YTi₂Pd₉ (space group P4/mmm, no. 123), neutral Y_Pd center (site 3 of 4), 24-atom cell | HSE06 | electronic DOS in a window of about ±0.4 eV centered on the Fermi energy 0.353 states/eV per atom